First-principles data

* amorphous InGaZnO4, O atom (bonded to 1 In, 1 Ga and 1 Zn; 3.37 Å from the defect) at interstitial H (charge +1; as a hydroxyl; nearest metals In at 2.3 Å, Ga at 2.4 Å, In at 2.5 Å, Ga at 2.6 Å and Ga at 2.9 Å): r²SCAN (remark: such values missed their lab check; a learned potential made the glass) ¹⁷O quadrupolar coupling constant C_Q -3.07 MHz, electric-field-gradient (EFG) asymmetry η 0.53